Simulation summary

According to MS0, Ag2CdGeTe3Se in Cm has an energy of mixing ΔE_mix (reference states: Ag2CdGeTe4 and Ag2CdGeSe4, both in space group I-42m) of 6.268 meV/atom.